NaPS3 [P2_1/m]
functional: r²SCAN
heat of formation: -0.70 eV/atom

LaMgAgP2 [P3m1]
functional: r²SCAN+rVV10
theoretical density: 5.05 g/cc
formation energy with respect to competing phases: -26 meV/atom
cohesive energy Ec: 4.30 eV/atom

RbBiCu2F8 [I422]
functional: r²SCAN
magnetic moment per atom: 0.00 Bohr magnetons per atom

La2Au2Sn [P4/mbm]
functional: r²SCAN
theoretical density: 9.83 g/cc
formation energy with respect to competing phases: 8 meV/atom
cohesive energy Ec: 4.52 eV/atom
total DOS at the Fermi energy: 0.50 per eV per atom

Cu2Fe3PdO8 [R-3m]
functional: r²SCAN
remark: the magnetic order is undecided
magnetic moment per atom: 0.43 Bohr magnetons per atom

SrAl2S4 (strontium thioaluminate) [I-4]
functional: HSE
heat of formation: -1.57 eV/atom

PbThF6 [P31c]
functional: r²SCAN+rVV10
magnetic moment per atom: 0.00 Bohr magnetons per atom

Cs2TeF6 [R3m]
functional: r²SCAN
magnetic moment per atom: 0.00 Bohr magnetons per atom